Simulation summary

Formula	Space group	Case	Functional	Remark	Energy of formation [eV/atom]
Zr6Mo	R-3	-	DFT-r2SCAN	-	0.05
As5GaSe6Te3	P3m1, No. 156	-	MACE-MPA-0+D3(BJ) (machine-learned potential)	-	-0.13
CuNpOSb	P4/nmm, No. 129	-	DFT-PBEsol	-	-1.24
GaSiZr4	I422, No. 97	-	optPBE-vdW	-	-0.60
Cu3Ru2Y	P6/mmm, No. 191	-	rev-vdW-DF2	doubtful: it includes the strain energy of another functional's geometry	0.01
AlIn3Se4	Cm, No. 8	ordered P1 structure with 0% unlike-atom pairs	PET-MAD-S 1.6+D3(BJ) (machine-learned potential)	-	-0.69
Ni3RuSi2	P-6m2, No. 187	-	RPA@r2SCAN	-	-0.30
Pb2SSe	Pmn21	-	revTPSS	doubtful: it includes the strain energy of another functional's geometry	-0.54
Nb3ReSn4W4	Amm2, No. 38	-	PET-OMat-S (machine-learned potential)	-	0.03
SbAl2B2As5	R3m	-	N12	-	0.16
CaPt6Ti	P4/mmm, No. 123	-	DFT-PBEsol	-	-0.74
ZnMoF6	R-3	-	N12	doubtful: it includes the strain energy of another functional's geometry	-2.44
GaRh6Ti	P4/mmm, No. 123	-	r2SCAN-L	doubtful: it includes the strain energy of another functional's geometry	-0.46
AuCdY4Zn2	Pmm2, No. 25	-	vdW-DF-C09	-	-0.51
HfNbInC	P-3m1	-	r2SCAN+SOC	-	-0.70
Sn2GeSi5	Imm2	-	rMS-RPBEl	doubtful: it includes the strain energy of another functional's geometry	0.16